DFT results

Within r²SCAN, the (20-1) Ho2Mo2C3 surface in C2/m, no. 12 is found to have a work function of 2.57 eV.